Calculated properties

formula & symmetry & method & remark & result \\
\hline
FeTc2O8 & C2/m, no. 12 & r2SCAN+rVV10 & the magnetic order is undecided & largest atomic magnetic moment 3.59 μB; spontaneous magnetization 0.30 T; absolute DOS spin polarization at E_F 100 %; E(lowest non-FM order) − E(FM) 1.6 meV per magnetic atom \\
Gd2Pt15In3 & R-3m & r²SCAN & - & mass per unit volume 17.81 g/cm3; ΔE vs. competing phases 21 meV/atom; cohesive energy 5.67 eV/atom; total DOS at the Fermi energy 0.78 per eV per atom \\
PbS2O7 (lead pyrosulfate) & C2/c, no. 15 & r2SCANh & - & computed band gap 5.99 eV \\
chalcopyrite copper aluminum sulfide & - & DD-r2SCANH with spin-orbit coupling & - & DD-r2SCANH minimum direct gap minus fundamental gap 0.00 eV \\
Tl2CrBr4 & Cmce & r2SCAN+rVV10 & the magnetic order is undecided & net spin moment 0.57 μB/atom \\
Ca2MgNi7B2 & R-3m & r²SCAN & - & formation energy per atom -0.29 eV/atom \\
La2MnGaO6 & I4/mmm, no. 139 & r²SCAN & - & net spin moment 0.40 μB/atom \\
LiBO2 & I-42d & rev-vdW-DF2 & - & net spin moment 0.00 μB/atom \\